Calculated properties

compound & space group & system & functional & remark & result \\
\hline
Ga2AlN2As & Imm2 & In substituting for Al, 1 in 5 & optB86b-vdW & - & electronic density of states near the Fermi level (within about 0.4 eV) 0.099 states/eV per atom \\
Cu3Au12Mn & P4/mmm, #123 & neutral copper-on-gold antisite defect (site 1 of 5), 32 atoms/cell & r²SCAN & doubtful & electronic density of states near the Fermi level (within about 0.4 eV) 0.326 states/eV per atom \\
NbHfO4 & P-421m, #113 & - & GGA-PBEsol & - & electronic density of states near the Fermi level (within about 0.4 eV) 0.553 states/eV per atom \\
MoNbTaP3 & P3m1, #156 & nitrogen incorporated on the phosphorus sublattice (next to 3 Nb and 3 Ta), on 1 of 12 sublattice sites & MS1 & - & electronic density of states near the Fermi level (within about 0.4 eV) 0.343 states/eV per atom \\
RhTa & Pmma, #51 & - & HSE & - & electronic density of states near the Fermi level (within about 0.4 eV) 0.644 states/eV per atom \\
Co5FeGe3 & P63/mcm, #193 & - & GGA-PBEsol & - & electronic density of states near the Fermi level (within about 0.4 eV) 1.027 states/eV per atom; spin polarization around the Fermi energy -27.33 %; largest atomic spin magnetic moment 2.449 μB \\
AuIr2Te4 & Fd-3m, #227 & phosphorus incorporated on the tellurium sublattice, on 1 of 32 sublattice sites & r2SCAN+SOC & - & electronic density of states near the Fermi level (within about 0.4 eV) 0.314 states/eV per atom \\
BiIn2Ti5 & I4/mmm, #139 & silver incorporated on the indium sublattice, on 1 of 8 sublattice sites & r2SCAN+SOC & - & electronic density of states near the Fermi level (within about 0.4 eV) 0.944 states/eV per atom \\